Simulation summary

Task: estimate the a mean-field microkinetic model on RPBE//rev-vdW-DF2 (worse than guessing on published processes) result for Rh-on-Rh(111) thermal ALD with Rh(C2H4)2(acac) dosed first, O3 second and H2 third (doses: 10 Pa for 2 s then 100 Pa for 10 s then 100 Pa for 10 s, with 5 s purges, acac: acetylacetonate) (remark: this model missed its lab check; the model has no sink for the precursor's carbon, so any that stays limits growth; no growth of Rh; that may be false, as this functional puts deposition too far uphill).
Answer: net Rh growth per cycle (100 °C) 0.00 atoms/nm², net Rh growth per cycle (200 °C) 0.00 atoms/nm², net Rh growth per cycle (300 °C) 0.00 atoms/nm² and net Rh growth per cycle (400 °C) -0.14 atoms/nm²

Q: What does PBEsol on r2SCAN geometries give for substitutional Ge on the Si site at a stacking fault on the (0001) plane in TaSi2 (tantalum disilicide) [#180] (one half-crystal displaced by 1/6[2-1-10] relative to the other) (remark: not checked against measurements)?
A: The segregation energy (on the site nearest the fault plane, negative if bound) is -0.040 eV and the segregation energy (on the lowest site near the fault, negative if bound) is -0.062 eV.

Task: estimate the r2SCAN+rVV10 result for the reaction HfCl3* → HfCl2* + Cl* (further dissociation; following HfCl4 → HfCl3* + Cl*; the grafted Hf is bonded to three N of the surface) on bare (0001) surface of β-Si3N4 (surface cell area 1.50 nm²) (remark: not checked against measurements).
Answer: reaction energy 0.54 eV

Task: estimate the transition-state theory with Eckart tunneling on PBE0-D3(BJ)//ωB97X-D3(BJ) result for the protolysis reaction Al(CH3)3(g) + HN(CH3)2(g) → Al(N(CH3)2)(CH3)2(g) + CH4(g) (remark: the same calculation in ωB97M-V missed its lab check on rates).
Answer: log10 of the rate constant in cm³ molecule⁻¹ s⁻¹ (100 °C, high-pressure limit) -14.9, log10 of the rate constant in cm³ molecule⁻¹ s⁻¹ (200 °C, high-pressure limit) -14.8, log10 of the rate constant in cm³ molecule⁻¹ s⁻¹ (300 °C, high-pressure limit) -14.7 and log10 of the rate constant in cm³ molecule⁻¹ s⁻¹ (400 °C, high-pressure limit) -14.6

Q: What does PBEsol give for layered hexagonal (held flat) Al0.67Sc0.33N with B on 16.7% of the cation sites (clamped to the wurtzite phase's (0001) plane at 0% biaxial strain, one quasi-random Al24Sc16B8N48 cell) (remark: not checked against measurements)?
A: The lattice constant a is 3.222 Å and the lattice constant c is 4.676 Å.

Task: estimate the r2SCAN+rVV10 result for a surface Mo atom (bonded to 10 Mo, and to Cl of the adsorbate; 0.1 Å above the adsorbate-free surface's top heavy atom; one of 4 alike) beside intact adsorbed TaCl5 on adsorbate-free Mo (110) facet (adsorbate coverage of 0.89 per nm²) (remark: at best metastable, as a reacted form is lower).
Answer: shortest bond length Mo-Mo 2.64 Å, longest bond length Mo-Mo 3.19 Å and bond length Mo-Cl (to the adsorbate) 2.75 Å

Task: estimate the LDA on r2SCAN+rVV10 geometries result for the F_O defect at the (11-20) 180° domain wall in R3c LiNbO3 (Y-wall geometry, charge state +1, defect at (0.625, 0.875, 0.25) in the paraelectric parent's rhombohedral setting, one defect per 82 Å² of wall area) (remark: not checked against measurements; uncorrected for its images' field, which can attract the wall).
Answer: barrier for the wall to step through the defect (easier direction) 0.098 eV, barrier for the wall to step through the defect (harder direction) 0.233 eV, highest overall climb for the wall to pass the defect (easier direction) 0.320 eV and highest overall climb for the wall to pass the defect (harder direction) 0.330 eV

Task: estimate the CCSD(T)//ωB97X-D3(BJ) result for the dissociative attachment process e + RuI2(CO) → I⁻ + RuI(CO) in the gas phase (remark: not checked against measurements; a ground state's spin is unsure).
Answer: thermochemical threshold energy at 0 K -0.55 eV

Q: What does r2SCAN-D4//rev-vdW-DF2 give for solid Ga(C2H6Se)Cl3 (C2H6Se has SMILES C[Se]C) (molecular crystal, space group Pbcm, 4 formula units per primitive cell) (remark: the same calculation in rev-vdW-DF2 missed its lab check on differences between like compounds; melting and decomposition are ignored; this method overstates metal-organics' vapor pressures, on average over tenfold)?
A: The log10 of the vapor pressure in Pa (25 °C) is -0.5, the log10 of the vapor pressure in Pa (50 °C) is 0.8, the log10 of the vapor pressure in Pa (100 °C) is 2.8, the log10 of the vapor pressure in Pa (150 °C) is 4.3 and the sublimation temperature at a vapor pressure of 1 Torr is 355 K.

Task: estimate the r2SCAN on r2SCAN+rVV10 geometries result for intact adsorbed H2O2 on clean C54 TiSi2(001) surface (adsorbate coverage of 0.64 per nm²) (remark: the thin slab distorts; the surface is metastable, as it has a lower form; at best metastable, as a reacted form is lower).
Answer: work function with the adsorbate 3.87 eV

Task: estimate the r2SCAN result for fluorine at the coincidence-lattice interface of rhodium (111) with the titanium-terminated (111) face of TiN (1.00 nm² of interface per solute atom, surface cell ratio 16:13, relative rotation 13.9°, residual TiN strain -0.4% / -0.4%) (remark: not checked against measurements; an idealized interface, with no sites tried inside the TiN; the conductor would break within itself first).
Answer: free-surface segregation energy from a substitutional site in bulk Rh (negative if bound) (solute on the TiN fracture surface) -6.43 eV

Q: What does HSE06 on r2SCAN geometries give for a Ga atom (bonded to 4 O; 3.93 Å from the defect) at an O vacancy (charge 0; the missing O was bonded to 2 In, 1 Ga and 1 Zn; nearest metals Zn at 1.8 Å, In at 1.8 Å, Ga at 2.3 Å, In at 2.6 Å and Zn at 3.3 Å) in a-InGaZnO (In:Ga:Zn = 1:3:6) (remark: such values missed their lab check; a learned potential made the glass; it may ionize in a larger cell)?
A: The quadrupole coupling C_Q of ⁷¹Ga is 18.7 MHz.